DFT results

monoclinic gallium sesquioxide, point defect Zn_Ga; HSE06; net spin moment (charge +1): 2 μB; net spin moment (charge 0): 1 μB; net spin moment (charge -1): 0 μB